{"formula": "step in which adsorbed CHCHCHCC and adsorbed O react to give adsorbed CCHCHCC and adsorbed OH on Ru(10-11)", "xc": "rev-vdW-DF2", "breaking C-H bond distance at the TS [angstrom]": 1.38, "r(H···O) of the newly forming bond in the transition structure [angstrom]": 1.21, "absolute value of the transition-state imaginary frequency, frozen slab [cm^-1]": 1384, "net charge on the adsorbate at the saddle point (Bader partitioning) [e]": -1.75, "ZPE(TS) − ZPE(reactant state) [eV]": -0.14}